Formula, Symmetry, System, Method, Remark, Net magnetic moment [μB per atom]
LaNdO3, P3m1, -1% biaxial strain in the (0001) plane, PBE, -, 0.60
Co3NiCu3Zn, P-6m2, -, RPBE, -, 0.62
intermetallic SrEu, #65, [010]–[001] shear strain: +1.5%, PBE+D3(BJ)+U, -, 0.00
CoNiCu2, Pmmm, -, PBEsol, -, 0.51
intermetallic Fe3CoPtNi, #156, -, PBEsol, -, 1.68
intermetallic TiNiAl, #38, +3% axial strain in the [010] direction, PBE, -, 0.19
antiperovskite MgCCo3, -, -, PBE, -, 0.21
intermetallic MnCoNi2, #25, "(001)-plane biaxial strain: -4.5%, cell clamped out of plane", PBEsol, doubtful, 0.90